Compound, Space group, Case, Functional, Strain energy per atom [meV per atom], Mean in-plane stress (negative in compression) [GPa]
Lu₃CuS₃Te₂, No. 189, "+3% biaxial strain in (10-10), no Poisson relaxation", PBE, 14.73, 2.179